Simulation summary

| Crystal | Space group | Theory | Result |
|---|---|---|---|
| Rb2Ba(SeO3)2 | R-3m, No. 166 | r2SCAN+rVV10 | ⟨V_Bader⟩(Rb) 27.0 Å3; ⟨V_Bader⟩(Ba) 24.2 Å3; ⟨V_Bader⟩(Se) 19.4 Å3; ⟨V_Bader⟩(O) 18.6 Å3 |
| NaLi4Cu3F12 | Im-3 | r2SCAN meta-GGA | ⟨V_Bader⟩(Na) 8.8 Å3; ⟨V_Bader⟩(Li) 2.8 Å3; ⟨V_Bader⟩(Cu) 9.3 Å3; ⟨V_Bader⟩(F) 12.6 Å3 |
| Co3(C2O4)(SeO3)2 | C2/m, No. 12 | r2SCAN+U | ⟨V_Bader⟩(Co) 9.6 Å3; ⟨V_Bader⟩(C) 5.3 Å3; ⟨V_Bader⟩(Se) 16.2 Å3; ⟨V_Bader⟩(O) 13.7 Å3 |
| CoPd4Pt5 | P4/mmm, No. 123 | r2SCAN meta-GGA | ⟨V_Bader⟩(Co) 9.7 Å3; ⟨V_Bader⟩(Pd) 14.0 Å3; ⟨V_Bader⟩(Pt) 16.4 Å3 |